Simulation summary

crystal	space group	system	method	remark	result
Ba₂MoCrO₆	No. 225	Al incorporated on the Mo sublattice, on 1 of 4 sublattice sites	DFT-PBEsol	-	electronic density of states near the Fermi level (within about 0.4 eV) 0.209 states/eV per atom; spin polarization around the Fermi energy 21.85 %; total spin moment ms of the cell 10.61 μB; max. atomic spin moment ms 2.183 μB
ScBi2SbSe6	Cm	sheet, 2 layers	r2SCAN-L	doubtful	ionization potential (IP) 5.8 eV
Sr₃Ta₂O₇	No. 139	-	DFT-HSE06	-	electronic density of states near the Fermi level (within about 0.4 eV) 0.188 states/eV per atom
CaIrPtSi₂	No. 129	neutral Si self-interstitial, 30-atom supercell, referenced to the pure elements	DFT-HSE06	doubtful: it includes the strain energy of another functional's geometry	E_form 2.8 eV
beta-trigermanium tetranitride	No. 176	Se incorporated on the Ge sublattice, on 1 of 18 sublattice sites	DFT-r2SCAN	-	computed largest spacing between adjacent energy levels near the Fermi level 1.558 eV; computed energy separation between the highest filled and lowest empty states 1.558 eV
Ga2Al2PAs3	Amm2	In substituting for Al (next to 2 As and 2 P), 1 in 8	DD-RSH-CAM	-	computed largest spacing between adjacent energy levels near the Fermi level 2.068 eV; computed energy separation between the highest filled and lowest empty states 2.068 eV
WPt₃(0001) surface	No. 194	9.2 Å thick	DFT-HSE06	doubtful: it includes the strain energy of another functional's geometry	surface energy σ 2.0 J m-2
Ta₂WAlC₂	No. 156	-	DFT-PBEsol	-	electronic density of states near the Fermi level (within about 0.4 eV) 0.403 states/eV per atom
MgAg₂Cu	No. 139	-	EAM (force field)	-	volume per atom 17 Å3/atom
alpha-pentatantalum trisilicide	No. 140	-	DFT-r2SCAN	-	electronic density of states near the Fermi level (within about 0.4 eV) 0.336 states/eV per atom
CaCuO2	P4/mmm	Co substituting for Cu, 1 in 8	DFT-PBEsol	-	electronic density of states near the Fermi level (within about 0.4 eV) 0.293 states/eV per atom; spin polarization around the Fermi energy -42.13 %; total spin moment ms of the cell 2.488 μB; max. atomic spin moment ms 1.767 μB
La₃RhAl₃Sn₂	No. 157	-	r2SCAN+SOC	-	electronic density of states near the Fermi level (within about 0.4 eV) 0.432 states/eV per atom
Co₄NiIn₅(110) surface	No. 123	4.4 Å thick	HSE12	-	vacuum work function 4.2 eV
TiRuNiAl	No. 216	neutral antisite Al on the Ti sublattice, 32-site supercell	DFT-PBEsol	-	electronic density of states near the Fermi level (within about 0.4 eV) 0.634 states/eV per atom
CdZn₅O₆	No. 6	Y incorporated on the Zn sublattice (site 4 of 5), on 1 of 10 sublattice sites	DFT-r2SCAN	-	ΔE_sub -3.5 eV
BaSr₃Si₆	No. 38	-	DFT-r2SCAN	-	ρ_calc 3.719 g/cm³; ⟨dNN⟩ 2.768 angstrom; cell parameter a 4.028 angstrom; unit-cell parameter b 4.904 angstrom; lattice parameter c 25.71 angstrom; average bond length from Sr to its 7 closest atoms 3.309 angstrom
BaCaAu2As2	P-3m1	(11-20) surface, 4.5 Å film	optB88-vdW	-	ionization potential (IP) 3.8 eV
LaYSeS	R3m	Sc substituting for Y, 1 in 7	r2SCAN+SOC	-	ΔE_sub 0.6 eV
Sc₃CoZn₂(110) surface	No. 123	4.5 Å thick	DFT-PBEsol	-	surface energy σ 1.4 J m-2
Hf3Sc3Au8	Amm2	-	OFR2	-	electronic density of states near the Fermi level (within about 0.4 eV) 0.696 states/eV per atom
Mg₂PdGa₃(101̄0) surface	No. 194	9.0 Å thick	DFT-HSE06	-	computed band gap 0.0 eV
Ti7BiGa4N4	P-6m2	middle pair	OFR2	-	electronic density of states near the Fermi level (within about 0.4 eV) 0.509 states/eV per atom
HfZr2SSe5	P3m1	As substituting for Se (site 3 of 5), 1 in 20	r2SCAN+D3(BJ)	-	cell parameter a 3.754 angstrom; lattice parameter c 18.18 angstrom; avg. dopant–NN distance (3 neighbors) 2.646 angstrom; relative change in volume per atom -1.098 %
InAlAs₂	No. 156	-	DFT-HSE06	-	cell parameter a 4.151 angstrom; lattice parameter c 6.839 angstrom; ρ_calc 4.745 g/cm³; ⟨dNN⟩ 2.505 angstrom; minimum interatomic distance 2.457 angstrom